Simulation summary

| formula | system | functional | remark | result |
|---|---|---|---|---|
| a-Al2O3 (7.2 OH/nm²) | reaction [C4H10O3Si]H* + MoO2Cl2 → [C4H10O3Si]MoO2Cl* + HCl at a full inhibitor layer of butyltrihydroxysilane (bound by Si(nBu)(OH)3 + OH* → SiC4H11O3* + H2O; 3.6 per nm²), 1.11 nm² cell, gas at 10 Pa | transition-state theory on optB88-vdW//r2SCAN+rVV10 | not checked against measurements; an unconfirmed saddle; one patch of a glass that a learned potential made; the slab has a lower form; with estimated vibrations | log10 of the site-normalised net rate (s⁻¹) at 250 °C, parallel reactions not considered -1.0; log10 of the site-normalised net rate (s⁻¹) at 400 °C, parallel reactions not considered -0.8; log10 of the site-normalised net rate (s⁻¹) at 550 °C, parallel reactions not considered -0.7 |
| bare Cu(111) surface | reaction [C2F3O2]* + Ru(tmm)(CO)3 → [C2F3O2]Ru(tmm)(CO)2* + CO (Ru(tmm)(CO)3 = tricarbonyl(trimethylenemethane)ruthenium) at a full inhibitor layer of CF3COOH (bound by CF3COOH → C2O2F3* + ½ H2; 6.1 per nm²), less one molecule per cell,, 1.48 nm² cell, gas at 10 Pa | transition-state theory on rev-vdW-DF2//r2SCAN+rVV10 | not checked against measurements; no saddle was found; the products lie above the transition state; with estimated vibrations | log10 of the site-normalised net rate (s⁻¹) at 150 °C, parallel reactions not considered -24.1; log10 of the site-normalised net rate (s⁻¹) at 250 °C, parallel reactions not considered -19.5; log10 of the site-normalised net rate (s⁻¹) at 350 °C, parallel reactions not considered -16.4 |